Calculated properties

Calculations on NaIrO2 (R-3m) with DFT-r2SCAN yield a density of 9.26 g/cm³, an energy above competing phases of 59 meV/atom and a cohesive energy of 4.62 eV/atom.
Calculations on HfW2O8 (C2/m, #12) with DFT-HSE06 yield a volume of 16.9 Å³/atom.
With DFT-r2SCAN, we obtain for Ba2Al6SnTe12 (C2, #5) a calculated band gap of 2.04 eV.
With DFT-r2SCAN, we obtain for the (100) surface of La2Bi4O9 (C2) (remark: may be polar) a surface energy of 0.63 J/m2.
Calculations on Mg7Si2Bi2 (Fd-3m, #227) with DFT-r2SCAN yield a shear modulus of 33 GPa and a Young's modulus of 80 GPa.
Calculations on ZnBe2S3 (Fdd2, #43) with DFT-HSE06 yield a calculated band gap of 4.10 eV.
With Boltzmann equation in PET-MAD, on a structure that the potential relaxed and DFT didn't, we obtain for GeSi3As2 (C2/m, #12) (temperature: 300) a mean lattice thermal conductivity at 300 K by the Boltzmann equation in a learned potential of 24.44 W/(m K), a lattice thermal conductivity in its best direction at 300 K by the Boltzmann equation in a learned potential of 42.20 W/(m K), a lattice thermal conductivity in its worst direction at 300 K by the Boltzmann equation in a learned potential of 9.69 W/(m K), a ratio of the best direction's lattice thermal conductivity to the worst's at 300 K by the Boltzmann equation in a learned potential of 4.35, a mean lattice thermal conductivity with one isotope of each element at 300 K by the Boltzmann equation in a learned potential of 25.15 W/(m K) and a mean width of the phonons, as a share of their frequency, at 300 K by the Boltzmann equation in a learned potential of 0.50 %.
With Boltzmann equation in PET-MAD, on a structure that the potential relaxed and DFT didn't, we obtain for Ca2BeN2 (I4/mmm, #139) (temperature: 300) a mean lattice thermal conductivity at 300 K by the Boltzmann equation in a learned potential of 14.14 W/(m K), a lattice thermal conductivity in its best direction at 300 K by the Boltzmann equation in a learned potential of 15.00 W/(m K), a lattice thermal conductivity in its worst direction at 300 K by the Boltzmann equation in a learned potential of 12.42 W/(m K), a ratio of the best direction's lattice thermal conductivity to the worst's at 300 K by the Boltzmann equation in a learned potential of 1.21, a mean lattice thermal conductivity with one isotope of each element at 300 K by the Boltzmann equation in a learned potential of 14.63 W/(m K) and a mean width of the phonons, as a share of their frequency, at 300 K by the Boltzmann equation in a learned potential of 1.26 %.
Calculations on InS (Pnnm) with strained cells' levels (r²SCAN, without spin-orbit coupling) yield a holes' deformation potential of 1.2 eV.
Calculations on MgAg2Sn (Fm-3m, #225) with DFT-r2SCAN yield a formation energy of -0.03 eV/atom.
With DFT-r2SCAN, we obtain for a (1 0 0) slab of Au3SbO4 (I-42m, #121) a surface energy of 0.22 J/m2.
Calculations on Ti2Mo2In (I4/mmm, #139) (compare: mixture) with BEEF-vdW against the same mixture relaxed again yield an energy in BEEF-vdW above the mixture of its competing phases of 57 meV per atom.